Si0.5Ge0.5(100)-(2×1) with its dimer atoms each bearing one H, etch step H(g) → H (on its neighbour Si), with the surface's Ge-Si parted (the first reaction of H• near the Ge-Si back bond of (*Si)2GeH2; once the site has reacted with 1 H2), near the site: one Si atom starts bonded to Si at 2.36, Ge at 2.38, Ge at 2.39, Ge at 2.40 Å, 1.22 nm² cell by r2SCAN+rVV10 (remark: one random arrangement of the alloy) => d_Si-H (new bond, product) 1.51 Å